Within r2SCAN+rVV10, a free-standing (110) film of 8 cation layers cut from monoclinic (P21/c) Hf0.5Zr0.5O2 (Hf and Zr in alternate planes, with 3 × (O replaced by 2 F) on each face per 38 Å² cell) (remark: not checked against measurements) is found to have a diagonal component of the surface stress tensor along the 5.27 Å cell edge (tension positive) of -0.63 N/m, an in-plane surface stress normal to the 5.27 Å lattice vector (positive = tensile) of -1.63 N/m and an unsigned shear surface stress along the cell's 5.27 Å side of 0.29 N/m.